Computed values

Task: estimate the r2SCAN result for interstitial vanadium diffusion in Mo2N in I41/amd.
Answer: Bader charge of V (in the lowest state) 0.80 e, magnetic moment of V (in the lowest state) 0 μB, relaxation volume (in the lowest state) 17.7 Å³, shortest V-N distance (in the lowest state) 1.97 Å and shortest V-Mo distance (in the lowest state) 2.12 Å

Task: estimate the r2SCAN result for a vanadium-for-Ta substitution in TiTaN2 in I41/amd (atomically ordered alloy).
Answer: Bader charge of V 1.48 e, magnetic moment of V 1.60 μB, relaxation volume -1.2 Å³ and shortest V-N distance 2.14 Å

Q: What does r2SCAN give for interstitial vanadium diffusion in RhSi in Pnma (short axis b, intermediate axis a, long axis c)?
A: The Bader charge of V (in the lowest state) is 0.92 e, the magnetic moment of V (in the lowest state) is 0.98 μB, the relaxation volume (in the lowest state) is 19.7 Å³, the shortest V-Si distance (in the lowest state) is 2.27 Å and the shortest V-Rh distance (in the lowest state) is 2.42 Å.